GaAuSr2P (P21/m, no. 11) was studied in r2SCAN+rVV10, where its mean Bader effective charge QB of Sr equals 1.40 e, its mean Bader effective charge QB of Au equals -1.33 e, its mean Bader effective charge QB of Ga equals 0.26 e and its mean Bader effective charge QB of P equals -1.73 e. Within r2SCAN, Sr7Ge3 (P63mc, no. 186) is found to have a mean Bader effective charge QB of Sr of 1.18 e and a mean Bader effective charge QB of Ge of -2.54 e. Within r2SCAN, CaYAuSi3 (Fmmm) is found to have a mean Bader effective charge QB of Ca of 1.41 e, a mean Bader effective charge QB of Y of 1.69 e, a mean Bader effective charge QB of Au of -1.60 e and a mean Bader effective charge QB of Si of -0.50 e. Within r2SCAN, LaNi2Cu (R3m) is found to have a mean Bader effective charge QB of La of 1.43 e, a mean Bader effective charge QB of Ni of -0.49 e and a mean Bader effective charge QB of Cu of -0.45 e. SrS3O10 (P21/c) was studied in r2SCAN, where its mean Bader effective charge QB of Sr equals 1.77 e, its mean Bader effective charge QB of S equals 3.96 e and its mean Bader effective charge QB of O equals -1.37 e. Pt8RhLa3 (R-3m, no. 166) was studied in r2SCAN, where its mean Bader effective charge QB of La equals 1.62 e, its mean Bader effective charge QB of Rh equals -0.38 e and its mean Bader effective charge QB of Pt equals -0.56 e. Within r2SCAN+rVV10, C10H22N4O10 (C2, no. 5) is found to have a mean Bader effective charge QB of C of 0.69 e, a mean Bader effective charge QB of H of 0.49 e, a mean Bader effective charge QB of O of -1.28 e and a mean Bader effective charge QB of N of -1.23 e. Within r2SCAN+rVV10, UP2S7 (Fddd, no. 70) is found to have a mean Bader effective charge QB of U of 2.15 e, a mean Bader effective charge QB of P of 1.57 e and a mean Bader effective charge QB of S of -0.76 e. Sn8AgCa2 (P4/mmm, no. 123) was studied in r2SCAN, where its mean Bader effective charge QB of Ca equals 1.34 e, its mean Bader effective charge QB of Ag equals -0.31 e and its mean Bader effective charge QB of Sn equals -0.30 e. PtFeLi4O6 (C2, no. 5) was studied in r2SCAN+U, where its mean Bader effective charge QB of Li equals 0.90 e, its mean Bader effective charge QB of Fe equals 1.91 e, its mean Bader effective charge QB of Pt equals 1.63 e and its mean Bader effective charge QB of O equals -1.19 e. MoMn4Ir (F-43m) was studied in r2SCAN, where its mean Bader effective charge QB of Mo equals 0.53 e, its mean Bader effective charge QB of Mn equals 0.16 e and its mean Bader effective charge QB of Ir equals -1.18 e. Within r2SCAN, ZnSiAsP (I212121, no. 24) is found to have a mean Bader effective charge QB of Zn of 0.63 e, a mean Bader effective charge QB of Si of 1.77 e, a mean Bader effective charge QB of As of -1.04 e and a mean Bader effective charge QB of P of -1.36 e. Within r2SCAN, Al7Cu16Er6 (Fm-3m, no. 225) is found to have a mean Bader effective charge QB of Er of 1.43 e, a mean Bader effective charge QB of Cu of -1.00 e and a mean Bader effective charge QB of Al of 1.09 e. Pd2AgO3 (P-3m1, no. 164) was studied in r2SCAN, where its mean Bader effective charge QB of Ag equals 0.58 e, its mean Bader effective charge QB of Pd equals 1.01 e and its mean Bader effective charge QB of O equals -0.87 e. Within r2SCAN, Au6ZrHf2 (C2/m, no. 12) is found to have a mean Bader effective charge QB of Hf of 1.87 e, a mean Bader effective charge QB of Zr of 1.83 e and a mean Bader effective charge QB of Au of -0.93 e. Within r2SCAN, InCuNi14 (Amm2, no. 38) is found to have a mean Bader effective charge QB of Ni of -0.03 e, a mean Bader effective charge QB of Cu of -0.03 e and a mean Bader effective charge QB of In of 0.52 e. Mn3Mg2O8 (R-3m, no. 166) was studied in r2SCAN+U, where its mean Bader effective charge QB of Mg equals 1.77 e, its mean Bader effective charge QB of Mn equals 2.00 e and its mean Bader effective charge QB of O equals -1.19 e. Within r2SCAN+rVV10, BeCdTe2 (Pna21, no. 33) is found to have a mean Bader effective charge QB of Cd of 0.59 e, a mean Bader effective charge QB of Be of 1.55 e and a mean Bader effective charge QB of Te of -1.07 e. Pd14MnW (P4/mmm, no. 123) was studied in r2SCAN, where its mean Bader effective charge QB of W equals 1.22 e, its mean Bader effective charge QB of Mn equals 0.99 e and its mean Bader effective charge QB of Pd equals -0.16 e. Ba6RhPt2Ag (R3) was studied in r2SCAN, where its mean Bader effective charge QB of Ba equals 1.05 e, its mean Bader effective charge QB of Rh equals -1.76 e, its mean Bader effective charge QB of Pt equals -1.67 e and its mean Bader effective charge QB of Ag equals -1.21 e. Within r2SCAN, CdTlNa2F8 (Pmmm, no. 47) is found to have a mean Bader effective charge QB of Na of 0.91 e, a mean Bader effective charge QB of Tl of 1.98 e, a mean Bader effective charge QB of Cd of 1.60 e and a mean Bader effective charge QB of F of -0.68 e. Within r2SCAN, GaPSeS3 (P1, no. 1) is found to have a mean Bader effective charge QB of Ga of 1.24 e, a mean Bader effective charge QB of P of 1.28 e, a mean Bader effective charge QB of Se of -0.38 e and a mean Bader effective charge QB of S of -0.71 e. Al2NiY (Cmcm, no. 63) was studied in r2SCAN, where its mean Bader effective charge QB of Y equals 1.59 e, its mean Bader effective charge QB of Ni equals -3.19 e and its mean Bader effective charge QB of Al equals 0.80 e. PbLi2RbF5 (P4/mmm, no. 123) was studied in r2SCAN, where its mean Bader effective charge QB of Rb equals 0.89 e, its mean Bader effective charge QB of Li equals 0.92 e, its mean Bader effective charge QB of Pb equals 1.58 e and its mean Bader effective charge QB of F equals -0.86 e.